Calculated properties

Task: estimate the r2SCAN+rVV10 with HSE06 band edges result for the Ca2N/1L SnSe junction (remark: the sheet didn't stay whole; this method failed a lab check: a barrier's change between two contacts, against spectra).
Answer: n-type Schottky barrier height 0.636 eV and p-type Schottky barrier height 0.909 eV

Task: estimate the r2SCAN+rVV10 with HSE06 band edges result for P213 CoSi(110) on Ia-3 Dy2O3(110) (remark: this method failed a lab check: a barrier's change between two metals on one substrate; 4f levels left out).
Answer: n-type Schottky barrier height 1.62 eV and p-type Schottky barrier height 3.87 eV

Task: estimate the r2SCAN with HSE06 band edges result for Tl on InGaAs2(110) (remark: this method failed a lab check: a barrier's change between two contacts on one III–V crystal; this method failed a lab check: a barrier's change between two nitrides or other such compounds on Si or Ge).
Answer: n-type Schottky barrier height 0.12 eV and p-type Schottky barrier height 0.40 eV

Q: What does r2SCAN+rVV10 with HSE06 band edges give for a L12 NbRh3 (110) contact on rhombohedral B6As (10-11) (remark: this method failed a lab check: a barrier's change between two metals on one substrate)?
A: The n-type Schottky barrier height is 1.66 eV and the p-type Schottky barrier height is 1.73 eV.

Q: What does r2SCAN+rVV10 with HSE06 band edges give for a monoclinic Ta2Se3 (10-1) contact on tetragonal BaTiO3 (110) (remark: this method failed a lab check: a barrier's change between two metals on one substrate)?
A: The n-type Schottky barrier height is 0.32 eV and the p-type Schottky barrier height is 2.96 eV.

Q: What does r2SCAN with HSE06 band edges give for CoGa3 on ZnSe(001) (remark: this method failed its lab check)?
A: The n-type Schottky barrier height is 0.79 eV and the p-type Schottky barrier height is 1.50 eV.

Task: estimate the HSE result for H interstitial at the TiN/Si interface with TiN(111) ∥ Si(111) (sheet concentration of 1.95×10¹⁴ atoms/cm²) (remark: another sort of site lies lower; an idealized interface; the same calculation in r2SCAN failed its lab check).
Answer: n-type SBH 0.36 eV and Schottky barrier height to p-type material, φ_Bp 0.79 eV

Q: What does r2SCAN+rVV10 with HSE06 band edges give for a tetragonal TiAlN2 (001) [rock salt (100)] contact on trigonal CaCd2P2 (10-11) (remark: this method failed a lab check: a barrier's change between two metals on one substrate)?
A: The n-type Schottky barrier height is 0.17 eV and the p-type Schottky barrier height is 1.45 eV.

Task: estimate the r2SCAN with HSE06 band edges result for Ni2Si on Si(001), with segregated La (remark: this method failed its lab check).
Answer: n-type Schottky barrier height 0.37 eV and p-type Schottky barrier height 0.75 eV

Task: estimate the r2SCAN+rVV10 with HSE06 band edges result for P6422 TaSi2(10-10) on P-31m Li2ZrF6(10-11) (remark: this method failed a lab check: a barrier's change between two metals on one substrate).
Answer: n-type Schottky barrier height 0.89 eV and p-type Schottky barrier height 8.10 eV

Task: estimate the HSE result for As_Si substitutional impurity at the CoSi2(001)∥Si(001) interface, half-monolayer Co structure (sheet concentration of 1.69×10¹⁴ atoms/cm²) (remark: a nearly equal site gives another shift; an idealized interface; the same calculation in r2SCAN failed its lab check).
Answer: n-type SBH 0.50 eV and Schottky barrier height to p-type material, φ_Bp 0.66 eV

Task: estimate the r2SCAN with HSE06 band edges result for Si (110) with a Zr2Si overlayer, with Ir segregation (remark: this method failed its lab check).
Answer: n-type Schottky barrier height 0.41 eV and p-type Schottky barrier height 0.71 eV

Task: estimate the r2SCAN+rVV10 with HSE06 band edges result for Fm-3m Rh(111) on Fm-3m K2O(111) (remark: this method failed a lab check: a barrier's change between two metals on one substrate).
Answer: n-type Schottky barrier height 2.58 eV and p-type Schottky barrier height 0.63 eV

Q: What does r2SCAN+rVV10 with HSE06 band edges give for a fcc Ni (100) contact on λ-NdBO3 (101) (remark: this method failed a lab check: a barrier's change between two metals on one substrate; 4f levels left out)?
A: The n-type Schottky barrier height is 2.74 eV and the p-type Schottky barrier height is 3.68 eV.

Task: estimate the r2SCAN with HSE06 band edges result for AlGaN2 (0001) with a Pd overlayer (remark: this method failed its lab check).
Answer: n-type Schottky barrier height 2.31 eV and p-type Schottky barrier height 1.87 eV

Q: What does r2SCAN with HSE06 band edges give for Cd2SeTe (001) with a V overlayer (remark: this method failed a lab check: a barrier's change between two contacts on one III–V crystal; this method failed a lab check: a barrier's change between two nitrides or other such compounds on Si or Ge)?
A: The n-type Schottky barrier height is 0.04 eV and the p-type Schottky barrier height is 1.06 eV.

Q: What does r²SCAN give for B substituting for Si at the CoSi(001)/Si(001) interface (sheet concentration of 1.35×10¹⁴ atoms/cm²) (remark: an idealized interface; this method failed its lab check)?
A: The n-type SBH is 0.65 eV and the Schottky barrier height to p-type material, φ_Bp is 0.12 eV.

Task: estimate the r2SCAN with hybrid band edges result for the a-SiO1.22N0.52/Si heterojunction (remark: a learned potential made the glass; this method failed its lab check).
Answer: conduction band lineup (SiO1.22N0.52 measured from Si) 2.329 eV and valence band lineup (Si measured from SiO1.22N0.52) 3.129 eV

Q: What does r2SCAN+rVV10 with HSE06 band edges give for an orthorhombic Nb3B4 (001) contact on cubic InP (110) (remark: this method failed a lab check: a barrier's change between two metals on one substrate)?
A: The n-type Schottky barrier height is 0.59 eV and the p-type Schottky barrier height is 0.79 eV.

Q: What does r2SCAN with HSE06 band edges give for ScIn3 on Ge(001) (remark: this method failed its lab check)?
A: The n-type Schottky barrier height is 0.18 eV and the p-type Schottky barrier height is 0.48 eV.

Task: estimate the r2SCAN with HSE06 band edges result for Si (100) with a PdTe overlayer (remark: this method failed its lab check).
Answer: n-type Schottky barrier height 0.59 eV and p-type Schottky barrier height 0.53 eV

Task: estimate the r2SCAN+rVV10 with HSE06 band edges result for a tetragonal W5Si3 (101) contact on trigonal AlPO4 (10-10) (remark: this method failed a lab check: a barrier's change between two metals on one substrate).
Answer: n-type Schottky barrier height 1.30 eV and p-type Schottky barrier height 6.55 eV

Task: estimate the r2SCAN+rVV10 with HSE06 band edges result for an orthorhombic Nb3B4 (001) contact on pyrochlore Ca2Ta2O7 (100) (remark: this method failed a lab check: a barrier's change between two metals on one substrate).
Answer: n-type Schottky barrier height 1.51 eV and p-type Schottky barrier height 2.21 eV

Task: estimate the r2SCAN with HSE06 band edges result for Si (110) with a Zr2Rh overlayer (remark: this method failed its lab check).
Answer: n-type Schottky barrier height 0.29 eV and p-type Schottky barrier height 0.83 eV